{"compound": "the gas-phase dissociative ionization e⁻ + TiCl2(OMe)2 → TiCl(OMe)2⁺ + Cl + 2 e⁻", "method": "ωB97M-V//ωB97X-D3(BJ)", "remark": "not checked against measurements", "Eth (thermochemical, 0 K) [eV]": 11.49}
{"compound": "a 6-atom Cu cluster on bare RuO2(110)", "system": "lowest form found, unreacted with the surface", "method": "DFT-PBEsol", "remark": "the same calculation in r2SCAN+rVV10 missed its lab check; the slab's magnetism may be an artefact", "per-atom dissociation energy of the supported cluster into isolated adatoms [eV]": 0.86, "E_(N−1) + E1 − EN (adsorbed clusters and isolated adatom) [eV]": 0.46, "formation energy per atom with respect to bulk metal [eV]": 0.75, "Eb = (E_slab + n E_atom − E_cluster/slab)/n [eV]": 3.33, "energy cost of dividing into two surface-bound clusters with 4 and 2 atoms [eV]": 0.15, "energy cost of dividing into two surface-bound clusters with 3 and 3 atoms [eV]": 0.98}
{"compound": "amorphous indium gallium zinc oxide with an atomic ratio of In:Ga:Zn = 5:1:6", "system": "O atom (bonded to 1 In and 3 Zn; 2.54 Å from the defect) at interstitial H (charge -1; as H on metal; nearest metals In at 1.9 Å, Zn at 1.9 Å, Zn at 2.4 Å, In at 2.5 Å and Ga at 3.2 Å)", "method": "DFT (r2SCAN)", "remark": "such values missed their lab check; a learned potential made the glass; usually not the lowest form at this charge", "C_Q(¹⁷O) [MHz]": 3.71, "EFG tensor asymmetry": 0.36}
{"compound": "gas-phase ion-pair formation e⁻ + AlCl2(OMe) → AlCl(OMe)⁺ + Cl⁻ + e⁻", "method": "ωB97M-V//ωB97X-D3(BJ)", "remark": "not checked against measurements", "Eth (thermochemical, 0 K) [eV]": 8.73}
{"compound": "tetragonal (P4mm) KNbO3(001) sandwiched between MoO2-terminated SrMoO3(001) electrodes under short-circuit conditions", "system": "17 cation planes thick, ending in KO, cubic perovskite SrMoO3 strained to fit the film, abrupt single-domain model", "method": "LDA on r²SCAN+rVV10 geometries", "remark": "the same calculation in r2SCAN+rVV10 missed its lab check; sensitive to the k-mesh; carriers spilled into the film in r2SCAN+rVV10, so barriers and fields reflect a pinned band edge, not the interface; includes any change in the interface's bonding", "switching-induced shift of the electron injection barrier (P away from minus toward the electrode) [eV]": 0.40}
{"compound": "Ge(110), with one H on each top Ge atom", "system": "etch step (*Ge)(*GeH)2GeH + H2O(g) + H2O(g) → (*Ge)(*GeH)2Ge(OH) + H2(g) + H2O(g) (H2O replacing H, with a second H2O as the proton's relay), 1.36 nm² cell", "method": "r²SCAN+rVV10", "Ge-O distance at the transition state (a bond that the reaction forms) [Å]": 1.96, "O-H distance at the transition state (a bond that the reaction forms) [Å]": 1.17, "H-H distance at the transition state (a bond that the reaction forms) [Å]": 1.07, "O-H distance at the transition state (a bond that the reaction breaks, shorter of two) [Å]": 1.17, "O-H distance at the transition state (a bond that the reaction breaks, longer of two) [Å]": 1.24, "scissile Ge–H bond length in the transition structure [Å]": 1.84}
{"compound": "AlH2I on Al/Ir-terminated IrAl(110)", "method": "r²SCAN+rVV10//rev-vdW-DF2", "remark": "the same calculation in rev-vdW-DF2 missed its lab check on binding energies; a bond is so stretched that an adsorbate may be little more than its pieces", "harmonic ΔG_ads at 200 °C, 10 Pa [eV]": -2.97, "harmonic ΔG_ads at 300 °C, 10 Pa [eV]": -2.71, "harmonic ΔG_ads at 400 °C, 10 Pa [eV]": -2.45}
{"compound": "amorphous indium gallium zinc oxide with an atomic ratio of In:Ga:Zn = 2:1:2", "system": "O atom (bonded to 3 In and 1 Ga at 1.90 to 2.24 Å), defect-free, quenched sample 3", "method": "r²SCAN with semicore states", "remark": "such values missed their lab check; a learned potential made the glass", "C_Q(¹⁷O) [MHz]": -1.86}
{"compound": "copper (Cu)", "space_group": "Fm-3m", "system": "interstitial N paired with Al substituting for Cu, 108-site supercell, 1.85 Å apart, sharing 4 host neighbours, N beside 5 Cu", "method": "RPBE on rescaled r²SCAN geometries", "remark": "not checked against measurements", "binding energy (positive for attraction) [eV]": 0.407}
{"compound": "O vacancy near the amorphous HfO2/amorphous In3GaZn2O8 interface", "system": "2.9 Å into the amorphous In3GaZn2O8 from interface 1, at a site bonded to 2 Ga + 2 In", "method": "TASK", "remark": "one site in one model; the glass itself may hold the carrier; includes a wider rearrangement of the stack; not converged with the cell's size; a lower structure may be missing; the same calculation in HSE06 missed its lab check", "trap energy ET − EV for the +2/0 transition, with respect to the a-In3GaZn2O8 valence band [eV]": 2.02}
{"compound": "elementary step CHNHC* + * → CHNC* + H* on Ir(111)", "method": "harmonic transition-state theory on rev-vdW-DF2", "remark": "this method missed its lab check on barriers", "log10 of the forward rate constant in s⁻¹ at 200 °C": 0.0, "log10 of the forward rate constant in s⁻¹ at 300 °C": 2.3, "log10 of the forward rate constant in s⁻¹ at 400 °C": 3.9, "base-10 logarithm of the per-site reverse rate constant in s⁻¹ at 300 °C and unit coverages": 2.9}
{"compound": "isolated neutral Na–Y atom pair", "system": "lowest electronic state found, spin-unrestricted", "method": "scalar-relativistic r²SCAN", "excess of α over β electrons at an interatomic distance of 0.5 Å": 0.00, "excess of α over β electrons at an interatomic distance of 0.6 Å": 2, "excess of α over β electrons at an interatomic distance of 0.7 Å": 2, "excess of α over β electrons at an interatomic distance of 0.8 Å": 2, "excess of α over β electrons at an interatomic distance of 0.9 Å": 2, "excess of α over β electrons at an interatomic distance of 1.4 Å": 2}
{"compound": "the reaction Ru(dmbd)(CO)3* → Ru(CH3C(CH)C(CH2)CH3)(CO)3* + H* on Ru(10-11)", "system": "dmbd: 2,3-dimethylbutadiene", "method": "rev-vdW-DF2", "remark": "this method missed its lab check; it probably has a faster way to split", "activation energy from the adsorbed reactant [eV]": 0.30, "transition-state energy referenced to the vapor-phase reactant [eV]": -4.13}
{"compound": "amorphous InGaZnO4 of low density (4.75 g/cm³)", "system": "O vacancy holding one H (charge 0; as H on metal; the missing O was bonded to 1 Ga and 3 Zn; nearest metals Ga at 1.6 Å, Zn at 1.8 Å, Zn at 2.2 Å, Zn at 3.7 Å and Zn at 3.8 Å)", "method": "DFT (r2SCAN)", "remark": "not checked against measurements; a learned potential made the glass; this form is never the stable one in HSE06", "overall ESR hyperfine broadening from In, Ga and H nuclei (standard deviation σ) [mT]": 72.5, "square root of the second central moment of the full EPR spectrum due to In, Ga and H hyperfine interactions without the nucleus contributing most [mT]": 28.6, "spin-density participation ratio normalised to a cell of about 170 atoms": 0.038}
{"compound": "Mo(CO)6 adsorbed on β-Si3N4(0001) with 6.0 F and 6.0 NH per nm²", "system": "coverage 0.67 per nm², intact", "method": "rev-vdW-DF2//r²SCAN+rVV10", "remark": "not checked against measurements", "electronic adsorption energy ΔE_ads, exothermic negative [eV]": -0.42}
{"compound": "orthorhombic HfO2 (space group Pbca, antipolar)", "system": "clamped to the polar phase's (111) plane at +2% biaxial strain, in its own lowest orientation", "method": "DFT (r2SCAN)", "remark": "not checked against measurements", "energy relative to the polar o-phase (Pca2_1) film [meV per formula unit]": -3.7}
{"compound": "bare NiAl(110)", "system": "Hf atom (bonded to 4 N, and to Ni of the surface) of intact adsorbed Hf(NMe2)4, coverage 1.08 per nm²", "method": "PBEsol ΔSCF on r²SCAN+rVV10 geometries", "remark": "its lab check passed, but had no case like this; its calibration, in a metal, may not carry over; less sure for a transition metal in a compound", "Hf 4f7/2 BE (vs. EF, one-point calibration to experiment) [eV]": 15.30}
{"compound": "nonpolar Pbcn phase of HfO2 with 3.12% cation-site Gd and 1.56% anion-site F substitution", "system": "stress-free, one quasi-random Hf31GdO63F cell", "method": "DFT (r2SCAN)", "remark": "not checked against measurements", "energy referenced to the polar Pca21 structure [meV per formula unit]": 26.6}
{"compound": "Zn at the Rh/TiN coincidence phase boundary with (111) planes facing each other and Ti-terminated TiN", "system": "one solute atom per 1.00 nm², matched at 16:13 surface cells, rotated by 13.9°, TiN strained by -0.4% and -0.4%", "method": "RPBE", "remark": "not checked against measurements; an idealized interface, with no sites tried inside the TiN", "min E_seg vs. substitutional solute in bulk Rh (E_seg < 0: segregation favored) [eV]": -0.14}
{"compound": "bixbyite diindium trioxide", "system": "Fe on the In site, charge 0, spin 5/2, on the In site with 6 O at a mean 2.19 Å, about C2 symmetry, nucleus: In with 6 O at 2.13 to 2.24 Å, 3.83 Å from the atom with the most spin, mean of 2 alike", "method": "hybrid DFT (HSE06)", "remark": "the isotropic part lacks core polarization", "A(¹¹⁵In) principal value (smallest in magnitude) [MHz]": 3.22, "¹¹⁵In A-tensor principal component (middle in magnitude) [MHz]": 3.52, "principal ¹¹⁵In hyperfine coupling constant of largest magnitude [MHz]": 5.33}
{"compound": "Si-terminated (021) surface of C49-TiSi2 (indexed with a < c < b) with a layer of adsorbed Ti atoms", "system": "1.36 nm² cell", "method": "rev-vdW-DF2", "remark": "the surface itself rearranges", "WF at 5.2 per nm² [eV]": 3.54, "mean Bader partial charge summed over each adsorbate, at 5.2 adsorbates per square nanometer [e]": 0.87}
{"compound": "amorphous indium gallium zinc oxide with an atomic ratio of In:Ga:Zn = 2:1:3", "system": "O atom (of a hydroxyl; neighbours Zn at 2.23 Å (which has 4 O), Zn at 2.28 Å (5 O), In at 2.35 Å (6 O), In at 2.44 Å (6 O); H at 0.974 Å; 0.97 Å from the defect) at interstitial H (charge -1; as a hydroxyl; nearest metals Zn at 2.5 Å, Zn at 2.6 Å, In at 2.7 Å, In at 2.9 Å and Zn at 2.9 Å)", "method": "HSE06 on r²SCAN geometries", "remark": "such values missed their lab check; a learned potential made the glass; it may ionize in a larger cell; metals trap two of the electrons, and in HSE06 such forms are almost never as stable as charge +1", "C_Q(¹⁷O) [MHz]": -6.64, "EFG tensor asymmetry": 0.22}
{"compound": "B–O bond cleavage in B(OH)F-OSi(OH)3 (a borosilicate glass cluster model) by H3PO4 in aqueous solution", "system": "3 further explicit waters, etchant at 1 mol/L, associative path", "method": "LC-ωPBE-D3(BJ)/SMD//B3LYP-D4", "remark": "this method missed its lab check; the change with temperature is unreliable", "log10 of the reaction rate per bond in 1/s from the Eyring equation at 80 °C with 1 M etchant": 4.3, "log10 of the reaction rate per bond in 1/s from the Eyring equation at 160 °C with 1 M etchant": 3.7}
{"compound": "gas-phase reaction WO2(NMe2)2 → WO2H(NMe2) + MeN=CH2", "method": "transition-state theory on ωB97M(2)//PBE0-D3(BJ)", "remark": "not checked against measurements", "log10 of the HPL rate constant k∞ in s⁻¹ at 200 °C": -10.4, "log10 of the HPL rate constant k∞ in s⁻¹ at 300 °C": -6.3, "log10 of the HPL rate constant k∞ in s⁻¹ at 400 °C": -3.4}